Simulation summary

Crystal & System & Functional & Remark & Result \\
\hline
gas-phase reaction HfCl4 + SiH3OH → Hf(OSiH3)Cl3 + HCl & second reactant: a molecular model of a lone silanol, in its smallest model; surface modeled: silica & PW6B95-D3(BJ)//ωB97X-D3(BJ) & not checked against measurements & Δ‡H at 298 K (singlet PES, referenced to separated reactants) -4.5 kJ mol⁻¹ \\
amorphous oxide of Ga and Zn in the atomic ratio 1:1 & Ga atom (bonded to 4 O; 3.90 Å from the defect) at an O vacancy (charge +2; the missing O was bonded to 2 Ga and 1 Zn; nearest metals Zn at 2.7 Å, Ga at 2.7 Å, Ga at 3.1 Å, Zn at 3.7 Å and Ga at 3.8 Å) & HSE06 on r2SCAN geometries & such values missed their lab check; a learned potential made the glass & C_Q(⁷¹Ga) 10.2 MHz \\
wurtzite ZnO with Cd on 25% of the cation sites & (0001) film at +3% biaxial strain, one quasi-random Zn36Cd12O48 cell, single domain & LDA & not checked against measurements; the gap is narrow, which makes responses unsure & piezoelectric stress coefficient e$_{33}$ 1.97 C m⁻²; piezoelectric stress coefficient e$_{31}$ -0.47 C m⁻²; piezoelectric stress coefficient e$_{15}$ -0.43 C m⁻²; effective piezoelectric stress coefficient e$_{31}$,f of a clamped film -1.97 C m⁻² \\
F_O point defect in a-SiO$_2$ sandwiched by Pt(111) contacts & 2.2 Å from the outermost atomic plane of the electrode at interface 1, coordinated by 2 Pt and 1 Si, 9.9×10¹³ cm⁻² & HSE06 & one site in one model; includes a wider rearrangement of the stack; run without spin; only its sign was checked against measurements & change in n-type Schottky barrier height, ΔSBH_n (positive with rising EWF) -0.19 eV \\